{"compound": "MgCd₂SeTe₂", "space_group": "P1, #1", "system": "iodine-on-selenium substitution (next to 2 Cd and 2 Mg), 1/6 substitution", "method": "SevenNet-0 (machine-learned potential)", "energy of substitution [eV]": 0.17}
{"compound": "SrMgInAl₂", "space_group": "Imm2, #44", "system": "barium-on-strontium substitution, 1/9 substitution", "method": "r²SCAN+SOC", "energy of substitution [eV]": -0.04}
{"compound": "Zr₄AlN₃", "space_group": "P6₃/mmc, #194", "system": "sulfur-on-nitrogen substitution (site 1 of 2), 1/18 substitution", "method": "r²SCAN", "energy of substitution [eV]": 2.16}
{"compound": "ordered In₀.₅Ga₀.₅Sb", "space_group": "C222, #21", "system": "mercury-on-indium substitution, 1/8 substitution", "method": "OFR2", "remark": "doubtful: it includes the strain energy of another functional's geometry", "energy of substitution [eV]": 0.19}
{"compound": "ordered W₀.₃₇₅Mo₀.₆₂₅", "space_group": "Im3̄m, #229", "system": "lead-on-molybdenum substitution (next to 8 Mo), 1/20 substitution", "method": "PET-OMat-S (machine-learned potential)", "energy of substitution [eV]": 2.43}
{"compound": "Na2Ge3P3", "space_group": "P-1", "system": "Mg substituting for Na (12-fold site), 1 in 8", "method": "HSE", "energy of substitution [eV]": 1.44}
{"compound": "TiTa₃Co₈", "space_group": "P4̄m2, #115", "system": "tungsten-on-tantalum substitution (next to 12 Co and 4 Ta), 1/6 substitution", "method": "r²SCAN", "energy of substitution [eV]": 0.47}
{"compound": "ordered Si₀.₅Ge₀.₅", "space_group": "P4̄m2, #115", "system": "antimony-on-germanium substitution (next to 4 Si), 1/32 substitution", "method": "HSE", "remark": "doubtful: it includes the strain energy of another functional's geometry", "energy of substitution [eV]": 1.06}